Computed values

## KTiW3Si8N16 [P63/mmc]
r2SCAN results
shear modulus: 56 GPa
Young's modulus: 143 GPa